First-principles data

At the WC level, the AlCu (10-10) surface (R-3m) (7.1 Å thick film) shows a D(E) averaged from about 0.2 eV below to about 0.2 eV above E_F of 0.284 states/eV per atom.

According to PBE, the ilmenite-type nickel titanium trioxide (0001) surface (18.4 Å thick film) has a CBM depth below vacuum of 6.86 eV.

At the PBEsol level, a substitutional vanadium impurity at the Ti site in rhombohedral barium metatitanate ((0001)-oriented, in-plane biaxial strain of +1%, 1 of 7 sites doped) shows a cell spin magnetic moment of 1 μ_B and a maximum local spin moment of 0.590 μ_B.

According to PET-OMat-S (machine-learned potential), the Zr4CrN5 (010) surface (Immm) (6.8 Å thick film) has an E_surf of 1.06 J m⁻².